Computed values

Crystal	Space group	System	Method	Result
3R-MoS$_{2}$	R3m	+3% [0001] uniaxial strain, lateral dimensions fixed	r²SCAN+D3(BJ)	mean NN distance 2.402 Å; shortest Mo–neighbor distance in the first coordination shell 2.402 Å; largest Mo–ligand distance in the first coordination shell 2.403 Å
orthorhombic NbRuIrMo	Pmmm	at the lattice parameters of NbRuIrCo	r2SCAN meta-GGA	mean NN distance 2.671 Å; avg. NN distance at the Mo site (12 neighbors) 2.689 Å